DFT results

Compound  Symmetry  Case  Method  Remark  Result
tetragonal MoPt  P4/nmm  -  DFT-LDA  -  density of states within about 0.2 eV of the Fermi level 0.577 states/eV per atom; mean Fermi velocity 5.697 10⁵ m/s
tetragonal Hf₂Zr₂C  P4/mmm  -  DFT (PBEsol)  -  bulk modulus 142 GPa
tetragonal La₆Pb₃O₂  I4/mmm  -  DFT (PBEsol)  -  density of states within about 0.4 eV of the Fermi level 0.578 states/eV per atom; shear modulus (Hill average) 29.49 GPa; Young's modulus (Hill average) 76.26 GPa; elastic constant C11 95.02 GPa; elastic constant C12 50.07 GPa; elastic constant C13 37.15 GPa
hexagonal HgScAu₂Si₂  P6̄m2  -  SCAN  doubtful: it includes the strain energy of another functional's geometry  formation energy -0.40 eV/atom
tetragonal In₃P₂Sb  I4̄m2  at 3 GPa  r2SCAN meta-GGA  -  change in volume -4.525 %
orthorhombic titanium orthosilicate (TiSiO₄)  Cmmm  -  WC  -  hole mass (harmonic mean over directions) 1.748 m_e
hexagonal Mo₃AsP₂  P6̄2c  -  rev-vdW-DF2  -  formation energy -0.51 eV/atom
orthorhombic Cd₃Zn₂Al  Cmmm  -  r2SCAN meta-GGA  -  density 7.104 g/cm³; lattice constant a 5.427 Å; lattice constant b 15.59 Å; lattice constant c 2.735 Å; mean distance from the Cd site to its first shell of neighbours 3.041 Å
MgMnPt4Au2N2  I4/mmm  -  PET-OMat-S (machine-learned potential)  not the ground state  lowest optical phonon at the zone centre (negative if imaginary) 43.70 cm⁻¹
TaNbCN  P-3m1  -  HSE06 hybrid DFT  -  bulk modulus 322 GPa
ilmenite-type ZnGeO3  R-3  +2.4% biaxial strain in the (0001) plane  r2SCAN meta-GGA  -  energy relative to the unstrained cell 16.19 meV/atom; mean in-plane stress, positive in tension 10.66 GPa
tetragonal CaLiIn₅  P4/mmm  on the lattice of CaZnIn5  vdW-DF  -  calculated band gap 0.00 eV
tetragonal WZnAl₂  I4̄m2  -  optB86b-vdW  -  formation energy -0.09 eV/atom
Cd2Hg3S3Se2  Imm2  -2.4% biaxial strain in the (001) plane  HSE12s  -  calculated smallest direct gap 0.777 eV; energy relative to the unstrained cell 4.989 meV/atom; mean in-plane stress, positive in tension -1.246 GPa
monoclinic Mg₂Hf₂GeO₈  C2  -  DFT (PBEsol)  without LO-TO splitting  highest zone-center phonon 680 cm-1
triclinic Mg₆S₃OSe₂  P1  -  HSE06 hybrid DFT  -  mean distance from O to its 4 nearest neighbours 2.052 Å